pentatitanium trisilicide (Ti5Si3) (No. 193), Pt in an interstitial position | optB86b-vdW on r2SCAN geometries (remark: not checked against measurements; a lower electronic state may exist) | solution energy of Pt relative to bulk Pt 0.14 eV
the reaction Rh(CH2CHCH2)(CO)2* + O* → Rh(CO)2* + CH2CHCH2O* on Rh(111) | rev-vdW-DF2 (remark: this method puts whole depositions too far uphill) | energy of reaction with all species adsorbed separately 0.55 eV
the gas-phase reaction ZrCp2Cl2 + H2O → ZrCp2Cl(OH) + HCl | ωB97M-V//PBE0-D3(BJ) (remark: not checked against measurements; the saddle lies below the separated products; the barrier from the reactants' complex may be much higher) | single-step enthalpy of the transition state relative to separated reactants at 298 K 23.0 kJ/mol | GTS − ΣG(separated reactants) at 298 K and 1 bar, one step 70 kJ/mol | GTS − ΣG(separated reactants) at 500 K and 1 bar, one step 102 kJ/mol | GTS − ΣG(separated reactants) at 700 K and 1 bar, one step 135 kJ/mol
ruthenium (Ru) (No. 194), (01-19) slab, off-cut from (0001), not reconstructed | PBEsol (remark: not checked against measurements) | surface energy γ 3.31 J m-2